Calculated properties

1. rhombohedral B4C (space group R-3m), on the r2SCAN structure: evGW0 calculated lowest direct bandgap 2.82 eV [experimental value: band gap 2.09 eV (optical measurements)]
2. Cr₂O₃ (space group #167): revPBE local spin moment on Cr 2.28 μB [experimental value: ordered moment 2.76 μB (corundum, for Cr, extrapolated to 0 K)]